DFT (r2SCAN) run on HfN [P6₃/mmc] finished: formation enthalpy = -1.87 eV atom⁻¹; vs experimental value: HfN (Fm-3m): formation enthalpy = -373.6 kJ/mol (298.15 K)